- MnGaGe [P4/nmm], point defect Ti_Ga, 1 in 8: r²SCAN+rVV10 (remark: doubtful) D(E) averaged from about 0.4 eV below to about 0.4 eV above E_F 0.463 states/eV per atom, spin polarization near E_F -20.29 %, cell spin magnetic moment 23.53 Bohr magnetons, maximum spin magnetic moment on a single atom 3.429 Bohr magnetons
- LaCu2Al3 [P6/mmm], neutral point defect Al_Cu, 72-atom cell: r²SCAN+SOC D(E) averaged from about 0.4 eV below to about 0.4 eV above E_F 0.288 states/eV per atom